{"formula": "Mo", "sg": "Im-3m", "case": "randomly placed Ta atoms on Mo sites, 12.0 per 100 lattice sites", "xc": "DFT (PBEsol)", "root mean square deviation (RMSD) of atomic positions from the lattice sites [angstrom]": 0.02, "max. principal strain vs. ideal crystal of equal volume, any cell, ±2 % points [%]": 0.1}
{"formula": "decomposition of surface-bound CH3N(CH3)CH2CH2 to surface-bound N(CH3)2 and C2H4 on aluminum-terminated Ni2Al3(10-11)", "xc": "harmonic transition-state theory on rev-vdW-DF2", "remark": "this method missed its lab check on barriers", "log10 of the forward rate constant in s⁻¹ at 200 °C": 2.3, "log10 of the forward rate constant in s⁻¹ at 300 °C": 4.5, "log10 of the forward rate constant in s⁻¹ at 400 °C": 6.0, "log10 of the reverse rate constant in s⁻¹ at 300 °C, per site at unit coverages": -4.5}